SrRu2As2 (space group I4/mmm), (100) face, slab thickness = 6.3 Å by DFT (LDA) -> work function 4.24 eV
Ag, (001) film, about 8 Å thick, with Pt for the outermost Ag by DFT-PBEsol -> work function 5.83 eV